Formula, Space group, Case, Theory, Remark, Result
bare (0001) face of ruthenium, -, "reaction Hf(NMe2)4 → C8H23HfN4* + H* (by C-H scission; Hf(NMe2)4 = tetrakis(dimethylamido)hafnium), 1.01 nm² cell", rev-vdW-DF2//r2SCAN+rVV10, not checked against measurements, "reaction energy with the products still adsorbed, referenced to the separated reactants -3.70 eV"
NiSi2, Fm-3m, "randomly placed Ge atoms on Si sites, 12.1 per 100 lattice sites, or 18% of the Si sites", GGA-PBEsol, -, shortest Ge–Ge distance 2.70 angstrom; minimum Ge–Ni nearest-neighbor distance 2.34 angstrom; minimum Ge–Si nearest-neighbor distance 2.69 angstrom; shortest Ni–Ni distance 3.69 angstrom; minimum Ni–Si nearest-neighbor distance 2.27 angstrom; shortest Si–Si distance 2.64 angstrom